Computed values

DFT (PBEsol) gives Ge on the Sn site (Ge_Sn) in rhombohedral SnAg₃Se₃ (space group No. 148) (1 in 4) an energy of substitution of 0.60 eV.